First-principles data

Q: What does DSH give for the Ta_W defect in Mg3WO6 in #14 (1/4 substitution)?
A: The calculated largest spacing between adjacent energy levels near the Fermi level is 4.049 eV, the total spin moment per cell is 1 Bohr magnetons and the highest spin magnetic moment among all atomic sites is 0.370 Bohr magnetons.

Q: What does EAM (force field) give for AuCu4 in #71?
A: The lowest zone-center optical phonon frequency (negative if imaginary) is 75.10 cm-1.

Task: estimate the optPBE-vdW result for RhCu5 in #123 (remark: doubtful: it includes the strain energy of another functional's geometry).
Answer: formation energy per atom 0.06 eV atom⁻¹

Task: estimate the HSE06 hybrid DFT result for the (311) surface of Ag3Te in Pm-3m (7.7 Å film).
Answer: calculated band-gap energy 0.61 eV

Q: What does r2SCAN meta-GGA give for the neutral Li_i defect in YUO4 in #141 (pure-element reservoirs, 24-atom supercell) (remark: doubtful: it includes the strain energy of another functional's geometry)?
A: The formation energy is -0.28 eV.

Task: estimate the r2SCAN meta-GGA result for In5AlAs2P4 in #1.
Answer: m_e* 0.09 mₑ

Q: What does DFT (PBEsol) give for Co5InRhNi in Pm?
A: The DOS near E_F (about ±0.4 eV) is 1.109 states/eV per atom, the spin polarisation in the vicinity of the Fermi level is -56.25 %, the highest spin magnetic moment among all atomic sites is 1.760 Bohr magnetons and the mixing energy relative to Co5In2Ni and Co5Rh2Ni in the R3m structure is -103.4 meV atom⁻¹.

Task: estimate the DFT (PBEsol) result for the neutral Vac_Y defect (8-fold site) in Y5Ru4Ga in #123 (40-atom supercell).
Answer: DOS near E_F (about ±0.4 eV) 0.859 states/eV per atom

Q: What does DFT (PBEsol) give for NiAs-type barium oxide?
A: The calculated largest spacing between adjacent energy levels near the Fermi level is 2.439 eV and the calculated energy gap between occupied and unoccupied states is 2.439 eV.
When BaO (Fm-3m) is measured, the band gap is 4.2 eV (single crystal).

Task: estimate the DFT (PBEsol) result for YPtNi in P-62m.
Answer: bulk modulus K 145 GPa

Task: estimate the HSE12 result for a sheet of LaOAt.
Answer: IP 6.78 eV

Q: What does DFT (PBEsol) give for Sc4HfCu5 in P4/mmm?
A: The average volume per atom is 16.5 Å^3/atom.

Task: estimate the r2SCAN meta-GGA result for Zr4CuSe4S4 in #119.
Answer: a-axis length 7.464 Å and c lattice constant 10.56 Å

Task: estimate the DFT (PBEsol) result for BaCaAsP in #156.
Answer: shear modulus (VRH average) 25.80 GPa, E_VRH 65.06 GPa, mixing energy relative to BaCaAs2 and BaCaP2 in the P-6m2 structure 8.088 meV atom⁻¹, Poisson's ratio from the Hill-averaged bulk and shear moduli 0.261, polycrystalline longitudinal sound velocity 4.446 km/s and polycrystalline transverse sound velocity 2.529 km/s

Q: What does r²SCAN+rVV10 give for GeSb2Se4 in #160?
A: The calculated E_g^dir is 0.283 eV.

Q: What does HSE06 hybrid DFT give for Pb3SeSTe in #15?
A: The mixing energy relative to Pb3S2Te and Pb3Se2Te in the Immm structure is 2.416 meV atom⁻¹.